BaBi2F12 (P-1) by rVV10 → VRH shear modulus G 14.81 GPa, Hill Young's modulus E$_{H}$ 37.35 GPa, Poisson's ratio from the Hill-averaged bulk and shear moduli 0.262
SnAg$_{2}$CaS$_{4}$ (I$\bar{4}$2m), (100) surface plane, 15.3 Å thick layer by sX-LDA → ionisation energy 6.37 eV
SnPb$_{2}$Br$_{6}$ (C2/m) by r2SCAN+rVV10+SOC → computed energy band gap 1.88 eV
IrTiSc, film, in (001) orientation,, slab thickness of about 8 Å, indexed in the ordered cell, Sc atoms nearest the surface replaced with Y by HSE06 hybrid DFT → computed energy band gap 0.00 eV
LaBa$_{3}$O$_{4}$ (I4/mmm), (100) surface plane, 5.4 Å thick layer by SevenNet-l3i5 (machine-learned potential) → surface energy 0.01 J/m^2
L12 GaFe$_{3}$, Hg$_{Ga}$ center, site fraction 1/8 by r2SCAN meta-GGA → substitutional energy 1.94 eV
TaMoO4 (I41md), (100) surface, 6.9 Å film by HISS → computed energy band gap 0.56 eV
AlY (Cmcm), (001) surface plane, 8.8 Å thick layer by HSE06 hybrid DFT → E$_{vac}$ − E$_{F}$ 3.52 eV